r2SCAN predicts that Zr2RuSi2 in P4/mbm has a phonon-limited in-plane resistivity ρab at 300 K of 62.16 μΩ-cm, an e-ph resistivity at 300 K (I ∥ c) of 43.04 μΩ-cm, an electron-phonon coupling strength λ of 0.262 and a mean free path le of conduction electrons at 300 K of 7.355 nm.
HSE06 gives LaPtP in P-6m2 (remark: without LO-TO splitting) a top zone-centre optical mode of 261 cm⁻¹.
PBEsol predicts that Lu2CuAl3 in P3m1 has an electrical resistivity at 300 K of 30 μΩ-cm.
SOGGA predicts that ScRh3B2 in P6/mmm has a formation energy per atom of -0.7 eV atom⁻¹.
OFR2 gives Mg2HgZnS4 in P3m1 (under 4 GPa) a calculated min. direct gap of 1.395 eV.
PET-OMAD-S (machine-learned potential) gives LaAg2Al3 in P6/mmm a bulk modulus K of 82 GPa.
r2SCAN predicts that BeHg3S4 in I-42m has a calculated min. direct gap of 0.794 eV.
PBEsol gives TaFeIr2 in I-4m2 (remark: not the ground state) a magnetic moment of 0.2 Bohr magnetons per atom.
HSE06 predicts that Mo4SnPb3O16 in R3 has a ρ_calc of 5.438 g/cm3, an average nearest-neighbour interatomic distance of 1.841 angstrom, an a of 10.68 angstrom, a c-axis length of 12.79 angstrom, an average nearest-neighbor distance around Sn (CN = 3) of 2.158 angstrom and an average nearest-neighbor distance around Pb (CN = 3) of 2.335 angstrom.
HSE03 gives Sc2NbVSi2 in P-4m2 (remark: doubtful) an ω_max(Γ) of the simulation cell of 356.1 cm⁻¹ and a maximum atom-resolved spin moment of 1.370 μB.
PBEsol predicts that AgScSe2 in R-3m has a lowest ω_opt(Γ) (< 0 if imaginary) of 56.45 cm⁻¹.
r²SCAN+SOC gives K4LiI5 in R-3m (remark: doubtful: it includes the strain energy of another functional's geometry) a formation energy per atom of -1.7 eV atom⁻¹.